Calculated properties

| Compound | Space group | System | Method | Remark | Result |
|---|---|---|---|---|---|
| ordered In0.75Al0.25As | P-43m | phosphorus in an interstitial position (P_i), alloy with an ordered atomic arrangement | r2SCAN+rVV10 with HSE06 band edges | a lower state may be missing | max. stable charge state q 1 e; lower end of the stable charge-state range 0.00 e |
| gaseous CH3Br | - | name: bromomethane | binary-encounter-Bethe (BEB) theory on Hartree-Fock orbitals with an ωB97M-V threshold | not checked against measurements | total EI cross section (100 eV) 6.87 Å²; total EI cross section (200 eV) 5.22 Å²; total EI cross section (500 eV) 2.95 Å²; total EI cross section (1000 eV) 1.76 Å² |
| antipolar orthorhombic (Pbca) ZrO2 doped with 6.25 cat.% Gd, charge-compensated by oxygen vacancies on 1.56% of the O sites | - | ε_xx = ε_yy = -2% referred to the polar phase's (111) plane, this phase's own lowest-energy orientation, one SQS realization, Zr30Gd2O63 | r2SCAN+rVV10 | not checked against measurements; the polar phase is strongly distorted | energy referenced to the polar Pca21 film -4.3 meV per formula unit |
| GaAs | F-43m | ordered alloy with Zn on 1 of 8 Ga sites, neutral Ga7ZnAs8 cell of symmetry F-43m, in shear on (111) along [11-2], other stresses relaxed | r²SCAN | - | shear force per unit deformed area at 42% shear strain 6.09 GPa; shear force per unit deformed area at 45.5% shear strain 5.96 GPa |
| H loss from CH2CHCH2* to give CH2CHCH* and H* on the Si-terminated (111) facet of CoSi2 already carrying 16.1 Si adatoms per nm² | - | 1.12 nm² of surface per periodic cell | RPBE//rev-vdW-DF2 | the clean surface was searched harder than the layer | transition-state destabilization relative to the clean surface, both energies referenced to the gas (positive = less stable) 0.24 eV |
| gas-phase reaction Zr(NMe2)3(StBu) → Zr(NMe2)3 + StBu | - | - | a collision-limit estimate on CCSD(T)//PBE0-D3(BJ) | not checked against measurements | log10 of an upper bound on the high-pressure rate constant in s⁻¹ at 200 °C -22.4; log10 of an upper bound on the high-pressure rate constant in s⁻¹ at 300 °C -15.0; log10 of an upper bound on the high-pressure rate constant in s⁻¹ at 400 °C -9.8 |
| transition state of the gas-phase reaction C6H5NH2 + Si(OH)3(Si(OH)3) → SiH(OH)3 + Si(OH)3(NHC6H5) | - | singlet path; second reactant: a molecular model of an oxygen vacancy, which is an Si-Si bond; surface modeled: silica | ωB97X-D3(BJ) | - | H-N distance (breaking bond) 1.03 Å; MBO of the breaking H–N bond 0.86; d(Si–Si) of the breaking bond 3.00 Å; Mayer bond order (MBO) of the Si–Si bond being broken 0.42; interatomic distance R(H-Si) of the incipient bond 2.59 Å; Mayer bond order between the bond-forming H and Si atoms 0.14 |
| H_i defect in amorphous In-Ga oxide, cation ratio In:Ga = 1:1 | - | - | HSE06 (relaxed in HSE06) | a learned potential made the glass; not checked against measurements; the RPA puts such levels lower in energy | standard deviation across samples of the (+1/-1) charge transition level, using the most stable site for each charge state (hydride only for charge -1) 0.08 eV |
| one Fe atom on a perfect, vacancy-free 1H-NbS2 ML sheet (freestanding) | - | - | RPBE on rev-vdW-DF2 geometries | the same calculation in r2SCAN+rVV10 missed its lab check | binding energy at the most stable site, relative to the free atom (positive = bound) 3.93 eV; transition-state energy relative to the isolated atom, for passage through the sheet -1.35 eV |
| a 4-layer stack of BN in Ab Bc Ca Ac stacking | - | sites lettered from the bottom, anions in capitals | rev-vdW-DF2 with spin-orbit coupling | not checked against measurements | VBM at K relative to the vacuum level above -5.759 eV; layer 1 contribution to the VBM (layers counted from the bottom) 100 %; layer 2 contribution to the VBM (layers counted from the bottom) 0.00 %; layer 3 contribution to the VBM (layers counted from the bottom) 0.00 %; layer 4 contribution to the VBM (layers counted from the bottom) 0.00 %; vacuum-aligned CBM at M (top-side vacuum reference) -1.740 eV |
| amorphous Ga2O3 | - | O atom (bonded to 3 Ga; to 4 Ga without the defect; 2.60 Å from the defect) at an O vacancy (charge 0; the missing O was bonded to 3 Ga; nearest metals Ga at 1.7 Å, Ga at 1.9 Å, Ga at 3.1 Å, Ga at 3.2 Å and Ga at 3.7 Å) | HSE06 on r2SCAN geometries | such values missed their lab check; a learned potential made the glass; includes a lasting rearrangement of the glass | ¹⁷O QCC (C_Q) 6.65 MHz |
| Si2N2O (amorphous) | - | reaction Si-O + H2 → Si-H + H-O of one molecule with one Si-O bond, for a single site chosen for its low-energy product, bond length 1.68 Å, the Si under attack bound to 3 O and 1 N and the departing O to 2 Si at 89° to that bond | rev-vdW-DF2 on r2SCAN+rVV10 geometries | barely checked against measurements; a learned potential made the glass; probably about 0.2 eV too low, to judge by coupled cluster on molecules | barrier height ΔE‡ relative to the infinitely separated molecule and glass 2.33 eV; ΔE‡ relative to the molecule's lowest minimum beside the bond 1.99 eV |
| TiN(111), with a full layer of O in the places of the next N, and H on one O in three, carrying the product of Mo(CO)6 → Mo(CO)5* + CO | - | reaction Mo(CO)5* + H2 → MoH(CO)5* + H* (with that H on an atom that held the fragment), 0.93 nm² cell, gas at 10 Pa | transition-state theory on optB88-vdW//r2SCAN+rVV10 | not checked against measurements; the precursor's own reaction is doubtful; the saddle may be that of another motion; with estimated vibrations | base-10 logarithm of the unimolecular rate constant from the adsorbed state in s⁻¹ at 250 °C 6.0 |
| OH-terminated amorphous SiO2 (4.1 OH nm⁻²) | - | MoO2Cl2 adsorbed on a full inhibitor layer of butylphosphonic acid (bound by BuPO3H2 + OH* → PC4H10O3* + H2O; 3.4 per nm²), 1.45 nm² periodic slab, gas held at 10 Pa | transition-state theory on r2SCAN+rVV10 | not checked against measurements; one patch of a glass that a learned potential made; the slab has a lower form; with estimated vibrations | log10 of the equilibrium fractional coverage by the intact molecule at 400 °C, ignoring reactions -7.2 |
| the gas-phase dissociative ionization e⁻ + SiMe3(OEt) → SiMe3 + OEt⁺ (rearranged) + 2 e⁻ | - | - | r2SCAN-D4//ωB97X-D3(BJ) | not checked against measurements | minimum energy thermochemically required for the reaction at 0 K 11.12 eV |
| amorphous ternary oxide containing gallium and zinc in a mole ratio of 5 to 1 | - | O atom (neighbours Ga at 1.84 Å (which has 4 O), Ga at 1.87 Å (5 O), Ga at 1.94 Å (3 O); 2.93 Å from the defect) at an O vacancy (charge +1; the missing O was bonded to 3 Ga; nearest metals Ga at 1.6 Å, Ga at 2.0 Å, Ga at 2.1 Å, Zn at 3.1 Å and Ga at 3.1 Å) | LAK on r2SCAN geometries | a learned potential made the glass; this form is never the stable one in HSE06 | s-orbital spin population in the atom's PAW sphere 0.009 electrons; α minus β p-electron population in the atom's PAW sphere 0.045 electrons |
| bare wurtzite ZnO(10-10) | - | ordered monolayer of the phosphonic acid C18H39O3P (R-PO(OH)2 → RPO3H* + H*, R = octadecyl, H* on a surface anion) | optB88-vdW on rev-vdW-DF2 geometries | this kind of calculation missed its lab check; at one density or more, a proton has passed between the heads, so the equation gives their average form; at one density or more, protons moved, so the layer isn't quite the equation's product | packing density with the lowest energy per molecule among 2.39, 2.98 and 3.98 2.39 molecules/nm² |
| Al0.83Sc0.17N (wurtzite), La content 12.5% of cation sites | - | σ = 0, single SQS configuration, Al34Sc8La6N48 | GGA-PBEsol | - | longitudinal bulk acoustic wave velocity along the c axis, open circuit 7.92 km/s |
| bare Cu(111) | - | one impact of a neutral 50 eV Ar atom, incident along the normal, aimed at a point 0.1 Å from the middle of the widest gap between the top atoms, on a line that passes 1.36 Å from Cu at the top and 1.47 Å from Cu at the top, slab at 0 K, at the moment of the greatest force on the projectile | PBEsol on r2SCAN geometries | not checked against measurements; one trajectory, not a mean | potential energy referenced to the undisturbed surface and a distant projectile 17.27 eV |
| H-terminated Si(110) except at the reaction site | - | reaction SiH4(g) → SiH3* + H* (dissociative adsorption; SiH3 goes to the Ge atom and H to the Si atom) at two bonded surface atoms (bare Si and bare Ge), cell cross-section 1.25 nm² parallel to the surface | r2SCAN+rVV10 | - | ZPE shift of the forward reaction barrier, from the adsorbed state -0.01 eV; ΔZPE of the transition state relative to the separated reactants 0.04 eV; ΔZPE_ads before reaction 0.04 eV; zero-point correction to ΔE_rxn, from the separated reactants to the product 0.07 eV |
| SnO2 (space group P42/mnm) with 1.56% of the O atoms replaced by F (8.6×10²⁰ cm⁻³) | - | periodically repeated neutral dopants, lattice constants fixed at the undoped r2SCAN values | r²SCAN | not checked against measurements | average linear lattice strain if the cell were allowed to relax 0.247 %; c-axis lattice strain upon cell relaxation 0.322 %; lattice strain perpendicular to the c axis upon cell relaxation 0.209 %; dopant lattice expansion coefficient β = (Δa/a)/N 2.86 Å3; theoretical energy gap change attributable purely to doping-induced lattice strain -0.089 eV |
| gaseous AsOBr2⁻ | - | singlet, anion of: dibromooxoarsenic | ωB97X-D3(BJ) | - | vibrational zero-point energy 0.120 eV |
| C | Fd-3m | As migration by the vacancy mechanism, path: the lowest for long-range travel, on C's site, paired with a vacancy of C, charge -1 | GGA-PBEsol | depends on the cell's size; a rival form or path lies close; the same calculation in r2SCAN missed its lab check | lowest principal value of the migration dipole tensor, P_saddle − ⟨P_ground⟩ with the ground state averaged over its orientations (positive when it dilates the lattice) -26.8 eV; intermediate principal value of the saddle-point elastic dipole tensor relative to the orientation-averaged ground state (positive = expansive) 23.6 eV; maximum eigenvalue of the elastic dipole difference P_saddle − ⟨P_gs⟩, with ⟨ ⟩ the average over orientations (positive = expansive) 44.2 eV |
| Ir | Fm-3m | iodine diffusing interstitially, kick-out path with I replacing Ir, in 1 bar I2, treated as a dilute solid solution with no compound precipitation | r2SCAN + harmonic transition-state theory | not checked against measurements; the small cell strains the interstitial, raising its energy; the small cell strains the saddle, raising its energy | base-10 logarithm of the permeability in atoms per meter per second at 100 °C -178.1; base-10 logarithm of the permeability in atoms per meter per second at 400 °C -91.0; base-10 logarithm of the permeability in atoms per meter per second at 800 °C -50.5 |
| the gas-phase dissociative electron attachment e⁻ + c-C4H2F6 → C4H2F5⁻ (SMILES F[C]1CC(F)(F)C1(F)F) + F | - | parent molecule: 1,1,2,2,3,3-hexafluorocyclobutane | ωB97M-V//ωB97X-D3(BJ) | not checked against measurements | minimum energy thermochemically required for the reaction at 0 K 3.28 eV |
| amorphous Si3N4 surface with 4.3 NH2 nm⁻² and 4.3 NH nm⁻² | - | reaction Mo(cht)(CO)3 → Mo(cht)(CO)2* + CO (Mo(cht)(CO)3 = tricarbonyl(cycloheptatriene)molybdenum) at a full inhibitor layer of acetylacetone (enol) (bound by Hacac + NH2* → C5H7O2* + NH3; 3.4 per nm²), 1.16 nm² periodic slab, gas held at 10 Pa | transition-state theory on optB88-vdW//r2SCAN+rVV10 | not checked against measurements; from a constrained structure, not a true saddle; its edge-sharing tetrahedra may be unusually reactive; one patch of a glass that a learned potential made; the slab has a lower form; with estimated vibrations | base-10 logarithm of the unimolecular rate constant from the adsorbed state in s⁻¹ at 250 °C -48.5 |
| amorphous InGaZnO4 of low density (5.53 g/cm³) | - | Zn atom (bonded to 5 O; to 4 O without the defect; 2.91 Å from the defect) at interstitial H (charge +1; as a hydroxyl; nearest metals Ga at 2.3 Å, Zn at 2.6 Å, Zn at 2.9 Å, Zn at 3.6 Å and Zn at 3.6 Å) | r²SCAN | such values missed their lab check; a learned potential made the glass; includes a lasting rearrangement of the glass | ⁶⁷Zn NMR quadrupolar coupling parameter C_Q -26.6 MHz; quadrupole asymmetry parameter η 0.60 |
| gas-phase dissociative electron attachment e⁻ + Hf(NMe2)2(OMe) → Hf(NMe2)2⁻ + OCH3 | - | - | r2SCAN-D4//ωB97X-D3(BJ) | not checked against measurements | minimum energy thermochemically required for the reaction at 0 K 4.90 eV |
| O vacancy with 2 La in place of Hf and Zr beside it near the interface of orthorhombic Hf0.5Zr0.5O2(100) on amorphous SiO2 | - | in orthorhombic Hf0.5Zr0.5O2, 0.3 Å from interface 1 | HISS | one site in one model; a metastable level in HSE06; the same calculation in HSE06 missed its lab check | E_t − E_V (0/-1, o-Hf0.5Zr0.5O2) 5.74 eV; E_t − E_V (-1/-2, o-Hf0.5Zr0.5O2) 5.53 eV |
| reaction CuCl* → Cu* + Cl* on Al-terminated θ-CuAl2(001) precovered with 2.7 Al per nm² | - | 1.46 nm² of surface per periodic cell | rev-vdW-DF2 | the saddle has no imaginary mode on a rigid slab | r(Cu···Cl) of the scissile bond in the transition structure 3.19 Å; net atomic Bader charges summed over the adsorbate in the transition state -2.30 e; E_ZPE(TS) − E_ZPE(IS) 0.00 eV |
| adsorbed CN on the Al/Ni-terminated (110) surface of NiAl | - | 0.94 nm² of surface per periodic cell | RPBE//rev-vdW-DF2 | not checked against measurements; at best metastable in rev-vdW-DF2; lies above a mixture of thinner and denser layers in rev-vdW-DF2; may be far too high, as forms that rebuild the surface were set aside | ΔE_f per adsorbate at θ = 11.7 nm⁻² (ref. CH4(g), NH3(g), H2(g)) 3.75 eV |
| initially bare monoclinic HfO2(-111), then modified (O replaced by 2 F: 5.3 per nm²) | - | recoil ejection of HfF from the surface, kick along the outward normal to the group HfF as a whole, which has 3 Hf-O and 4 Hf-F bonds to the surface and whose Hf lies 1.86 Å below the highest atom, 1.31 nm² cell at 0 K, one trajectory after a recoil of 20.54 eV | r2SCAN molecular dynamics | may be off, as the trajectory didn't conserve energy well | highest force resisting detachment of HfF from the surface 7.80 eV/Å; outward normal displacement Δz of HfF at the force maximum 1.96 Å; angle of departure from the surface normal as the recoiling HfF3O comes clear 23 deg; E_∥ of HfF3O as it clears the surface 0.61 eV; rotation-vibration kinetic energy of the HfF3O fragment as it breaks free of the surface 1.69 eV; kinetic energy of the substrate when the HfF3O group clears the surface 2.24 eV |